DFT results

According to MS-PBEl, Ba3SnTe4 (barium tin telluride) (Pm-3m, #221) has a calculated Eg of 0.87 eV.
According to HSE06, BaSrO4 (Cmmm) (+1% biaxial strain in the (100) plane, other dimensions held) has a calculated Eg of 4.23 eV.
At the LDA level, GeSi4Sn (P3m1, #156) (+1.6% uniaxial strain along [0001], other dimensions held) shows a calculated Eg of 0.00 eV.
At the evGW0@r²SCAN level, Ag2Al2TeSe3 (C2) shows a calculated Eg of 2.36 eV.
According to LDA, BrCl5Cs2Po (I4mm, #107) has a calculated Eg of 2.90 eV.
At the r²SCAN level, Ba2IN2 (C2/c, #15) (on the lattice of Ba2N2Br) shows a calculated Eg of 0.00 eV.
At the LMBJ level, HgAs2S4 (C2/m) shows a calculated Eg of 2.13 eV.
At the MVS level, Cs2LiGaF6 (cesium lithium gallium fluoride) (Fm-3m, #225) shows a calculated Eg of 7.80 eV.